Computed values

| Crystal | Symmetry | Case | Method | LDA-calculated energy gap [eV] |
|---|---|---|---|---|
| TaOs2 | I41/amd, no. 141 | compare: mixture | DFT-LDA | 0.00 |